Computed values

AuCu2In4 (space group C2/m) / r2SCAN+SOC / volume 20.5 Å³/atom
Co2Ni3 (space group I4/mmm) / EAM (force field) / bulk modulus 180 GPa
TaWMo2Se8 (space group Cm), antimony replacing molybdenum (SbMo) (site 1 of 2), 1 in every 4 substituted / HSE06+D3(BJ) (remark: doubtful: the cells may differ in a second way, such as a distortion that only some of them made, so their differences needn't come from the stated change) / density of states within about 0.4 eV of the Fermi level 0.246 states/eV per atom
(010) La3Pd3Ge surface (space group Imm2), thickness t = 6.5 Å / GGA-PBEsol / work function 3.29 eV